{"formula": "Ag3NO3Se", "sg": "R3c", "case": "Be substituting for N, 1 in 4", "xc": "OFR2", "remark": "doubtful: it includes the strain energy of another functional's geometry", "substitutional energy [eV]": 0.39}
{"formula": "kesterite ZnCu2GeTe4", "case": "silicon incorporated on the tellurium sublattice (SiTe), 1 out of 16", "xc": "DFT (PBEsol)", "substitutional energy [eV]": 1.45}
{"formula": "Au5Ag4In6", "sg": "Cm", "case": "Ge substituting for In (site 1 of 6), 1 in 18", "xc": "DFT (PBEsol)", "substitutional energy [eV]": 0.34}
{"formula": "monoclinic Ni7Pd2La3", "sg": "C2/m", "case": "gold incorporated on the palladium sublattice (AuPd), 1 out of 6", "xc": "DFT (PBEsol)", "substitutional energy [eV]": 0.07}
{"formula": "rhombohedral Zn2Hf3Y2", "sg": "R3m", "case": "mercury incorporated on the zinc sublattice (HgZn) (next to 4 Hf, 4 Y and 3 Zn), 1 out of 8", "xc": "hybrid DFT (HSE06)", "substitutional energy [eV]": -0.14}
{"formula": "tetragonal ordered Cd0.75Hg0.25Te", "sg": "I-42m", "case": "aluminum incorporated on the cadmium sublattice (AlCd) (site 2 of 2), 1 out of 15", "xc": "DFT (PBEsol)", "remark": "doubtful", "substitutional energy [eV]": 0.47}
{"formula": "cubic IrWO6", "sg": "Fm-3m", "case": "niobium incorporated on the tungsten sublattice (NbW), 1 out of 4", "xc": "BEEF-vdW", "remark": "doubtful: it includes the strain energy of another functional's geometry", "substitutional energy [eV]": -0.85}
{"formula": "trigonal RuSc6Te2", "sg": "P31m", "case": "molybdenum incorporated on the scandium sublattice (MoSc) (11-fold site), 1 out of 18", "xc": "DFT (PBEsol)", "substitutional energy [eV]": 2.05}
{"formula": "rhombohedral CoFe6Ge", "sg": "R-3m", "case": "aluminum incorporated on the iron sublattice (AlFe) (next to 3 Co, 10 Fe and 1 Ge), 1 out of 24", "xc": "SevenNet-l3i5 (machine-learned potential)", "substitutional energy [eV]": -1.14}
{"formula": "1T-silicon ditelluride", "sg": "P-3m1", "case": "iodine incorporated on the tellurium sublattice (ITe), 1 out of 36", "xc": "PET-OMAD-S (machine-learned potential)", "remark": "doubtful: it includes the strain energy of another functional's geometry", "substitutional energy [eV]": -0.54}
{"formula": "tetragonal Au2Pd9Mn", "sg": "P4/mmm", "case": "platinum incorporated on the gold sublattice (PtAu), 1 out of 8", "xc": "MACE-MPA-0 (machine-learned potential)", "substitutional energy [eV]": 0.14}
{"formula": "tetragonal AgRuLa2C", "sg": "P4/mmm", "case": "magnesium incorporated on the silver sublattice (MgAg), 1 out of 6", "xc": "hybrid DFT (HSE06)", "substitutional energy [eV]": 0.35}
{"formula": "α-titanium(III) oxide", "case": "antimony incorporated on the titanium sublattice (SbTi), 1 out of 16", "xc": "r²SCAN+D3(BJ)-ATM", "remark": "doubtful: it includes the strain energy of another functional's geometry", "substitutional energy [eV]": 6.95}
{"formula": "monoclinic FeAgS2O8", "sg": "C2/m", "case": "manganese incorporated on the iron sublattice (MnFe), 1 out of 4", "xc": "DFT (r2SCAN)", "remark": "not the ground state", "substitutional energy [eV]": -0.86}
{"formula": "trigonal PtTiTe4", "sg": "P-3m1", "case": "bismuth incorporated on the tellurium sublattice (BiTe) (next to 3 Ti), 1 out of 16", "xc": "SevenNet-l3i5 (machine-learned potential)", "remark": "doubtful: it includes the strain energy of another functional's geometry", "substitutional energy [eV]": 1.42}
{"formula": "tetragonal Au6Mg", "sg": "P4/mmm", "case": "indium incorporated on the gold sublattice (InAu) (8-fold site), 1 out of 24", "xc": "PET-OMat-S (machine-learned potential)", "substitutional energy [eV]": -0.56}
{"formula": "tetragonal lead(II) oxide", "sg": "I4/m", "case": "lithium incorporated on the lead sublattice (LiPb), 1 out of 12", "xc": "DFT (PBEsol)", "remark": "doubtful: it includes the strain energy of another functional's geometry", "substitutional energy [eV]": -0.75}
{"formula": "tetragonal MgNaRb2F6", "sg": "I4/mmm", "case": "barium incorporated on the rubidium sublattice (BaRb), 1 out of 6", "xc": "DFT (r2SCAN)", "substitutional energy [eV]": -7.11}
{"formula": "tetragonal Zr2MgAs2", "sg": "P4/mbm", "case": "tungsten incorporated on the zirconium sublattice (WZr), 1 out of 12", "xc": "DFT-LDA", "remark": "doubtful: it includes the strain energy of another functional's geometry", "substitutional energy [eV]": 3.08}
{"formula": "rhombohedral Sc2MgGeO6", "sg": "R3", "case": "yttrium incorporated on the scandium sublattice (YSc) (site 1 of 2), 1 out of 14", "xc": "r²SCAN+rVV10", "remark": "doubtful: the cell isn't fully relaxed", "substitutional energy [eV]": 0.25}
{"formula": "monoclinic ordered Ga0.25Al0.75N", "sg": "P2_1", "case": "indium incorporated on the gallium sublattice (InGa), 1 out of 4", "xc": "optB88-vdW", "remark": "doubtful: it includes the strain energy of another functional's geometry", "substitutional energy [eV]": 1.57}
{"formula": "famatinite (Cu3SbS4)", "case": "tantalum incorporated on the copper sublattice (TaCu) (site 1 of 2), 1 out of 12", "xc": "DFT (PBEsol)", "substitutional energy [eV]": -0.54}
{"formula": "rhombohedral CrScSr3O6", "sg": "R-3c", "case": "nitrogen incorporated on the oxygen sublattice (NO), 1 out of 24", "xc": "DFT (PBEsol)", "remark": "not the ground state", "substitutional energy [eV]": 4.00}
{"formula": "trigonal SnTiS2Se2", "sg": "P-3m1", "case": "aluminum incorporated on the titanium sublattice (AlTi), 1 out of 4", "xc": "MS1", "remark": "doubtful: it includes the strain energy of another functional's geometry", "substitutional energy [eV]": 2.03}
{"formula": "orthorhombic B3P2Sb", "sg": "Imm2", "case": "gallium incorporated on the boron sublattice (GaB) (next to 3 P and 1 Sb), 1 out of 27", "xc": "DFT (PBEsol)", "substitutional energy [eV]": 1.11}
{"formula": "triclinic ordered ZrS0.4Se1.6", "sg": "P-1", "case": "bismuth incorporated on the sulfur sublattice (BiS), 1 out of 4", "xc": "BEEF-vdW", "remark": "doubtful: it includes the strain energy of another functional's geometry", "substitutional energy [eV]": 3.05}
{"formula": "rhombohedral Ru2SnPbO6", "sg": "R3", "case": "chromium incorporated on the ruthenium sublattice (CrRu) (site 1 of 2), 1 out of 6", "xc": "DFT (PBEsol)", "remark": "doubtful", "substitutional energy [eV]": -2.83}
{"formula": "Hf2FeIr", "sg": "Fm-3m", "case": "Ti substituting for Hf, 1 in 16", "xc": "DFT (PBEsol)", "substitutional energy [eV]": 0.15}
{"formula": "tetragonal Nb5Te4", "sg": "I4/m", "case": "tantalum incorporated on the niobium sublattice (TaNb) (12-fold site), 1 out of 15", "xc": "DFT (r2SCAN)", "substitutional energy [eV]": 0.22}
{"formula": "tetragonal SrHfO3", "sg": "I4/mcm", "case": "H substituting for O (6-fold site), 1 in 18", "xc": "hybrid DFT (HSE06)", "remark": "doubtful: it includes the strain energy of another functional's geometry", "substitutional energy [eV]": 6.72}
{"formula": "tetragonal SnRh2BaAs", "sg": "I4mm", "case": "antimony incorporated on the arsenic sublattice (SbAs), 1 out of 5", "xc": "optB88-vdW", "remark": "doubtful: it includes the strain energy of another functional's geometry", "substitutional energy [eV]": 0.87}
{"formula": "tetragonal Ga2In2BAs5", "sg": "I-4m2", "case": "phosphorus incorporated on the arsenic sublattice (PAs) (next to 4 Ga), 1 out of 25", "xc": "OFR2", "remark": "doubtful: it includes the strain energy of another functional's geometry", "substitutional energy [eV]": -0.12}